DFT results

r²SCAN run on Al2CS (I-42d), As substituting for S, 1 in 10 finished: lattice constant a = 5.047 Å, lattice constant c = 9.653 Å, mean distance from the doped site to its 4 nearest neighbours = 2.443 Å, change in volume per atom = 1.003 %
PET-MAD-S 1.6 (machine-learned potential) run on Sc6Zn5Sn (Cmmm, No. 65) finished: volume = 19.2 Å³/atom